DFT results

## GeLaZr (P4/nmm)
DFT-r2SCAN results
log moment slope with log volume: 1.43
hydrostatic bulk modulus: 64.7 GPa

## Cr3Mn (Immm)
DFT-r2SCAN results
log moment slope with log volume: 1.22
hydrostatic bulk modulus: 84.0 GPa

## CaNi5P2 (Immm)
DFT-r2SCAN results
log moment slope with log volume: 3.99
hydrostatic bulk modulus: 146 GPa

## CoPt5As (P4/mmm)
DFT-r2SCAN results
log moment slope with log volume: 0.22
hydrostatic bulk modulus: 216 GPa